Computed values

* otherwise clean Si(001)-2×1, band of the symmetric Si-H stretch of SiH2 bonded to Ge and Si (one mode per cell) at the reacting site before the step SiH2* → SiH* + H* (bridging neighbouring atoms of two dimers in one row (Si and Ge)), 2.4 nm² cell: rev-vdW-DF2 (remark: not checked against measurements) out-of-plane IR intensity per cell 28 km/mol